At the rev-vdW-DF2 level, the elementary step SiF₃CH₃* → SiF₂CH₃* + F* on the Si-terminated (011) surface of PtSi (axes b < a < c) shows a stretched Si-F bond length in the TS geometry (bond breaking) of 1.90 Å, a rigid-slab imaginary frequency at the first-order saddle point, given as a positive number of 184 cm^-1, a net charge on the adsorbate at the saddle point (Bader partitioning) of -0.36 e and a ZPVE correction to the forward barrier height of -0.04 eV.

At the rev-vdW-DF2 level, SiClF₂* → SiClF* + F* on the Si-terminated TaSi₂(101̄2) surface shows a stretched Si-F bond length in the TS geometry (bond breaking) of 2.13 Å, a rigid-slab imaginary frequency at the first-order saddle point, given as a positive number of 57 cm^-1, a net charge on the adsorbate at the saddle point (Bader partitioning) of -0.82 e and a ZPVE correction to the forward barrier height of -0.03 eV.

According to rev-vdW-DF2, SiF₃CH₃* dissociation to SiF₂CH₃* + F* on the NiSi(111) surface exposing both Ni and Si has a stretched Si-F bond length in the TS geometry (bond breaking) of 1.79 Å, a rigid-slab imaginary frequency at the first-order saddle point, given as a positive number of 127 cm^-1, a net charge on the adsorbate at the saddle point (Bader partitioning) of -0.30 e and a ZPVE correction to the forward barrier height of -0.02 eV.

According to rev-vdW-DF2, the reaction SiH2F2* → SiH2F* + F* on Si-terminated tetragonal MoSi2(112) has a stretched Si-F bond length in the TS geometry (bond breaking) of 1.81 Å, a rigid-slab imaginary frequency at the first-order saddle point, given as a positive number of 182 cm^-1, a net charge on the adsorbate at the saddle point (Bader partitioning) of -0.35 e and a ZPVE correction to the forward barrier height of -0.04 eV.

According to rev-vdW-DF2, the reaction SiF3N(CH3)2* → SiF2N(CH3)2* + F* on Si-terminated NbSi2(10-12) (remark: the saddle has no imaginary mode on a rigid slab; the surface itself rearranges; DFT didn't follow the whole path) has a stretched Si-F bond length in the TS geometry (bond breaking) of 2.79 Å, a net charge on the adsorbate at the saddle point (Bader partitioning) of -1.07 e and a ZPVE correction to the forward barrier height of -0.03 eV.

According to rev-vdW-DF2, the reaction SiF2CH3* → SiFCH3* + F* on Si-terminated C54-TiSi2(111) has a stretched Si-F bond length in the TS geometry (bond breaking) of 2.23 Å, a rigid-slab imaginary frequency at the first-order saddle point, given as a positive number of 92 cm^-1, a net charge on the adsorbate at the saddle point (Bader partitioning) of -0.77 e and a ZPVE correction to the forward barrier height of -0.02 eV.